Simulation summary

Ti3GeO (Pm-3m); r2SCAN+SOC; magnetic moment per atom 0.58 μB per atom
Ir7Co (Fm-3m); HSE03; magnetic moment per atom 0.36 μB per atom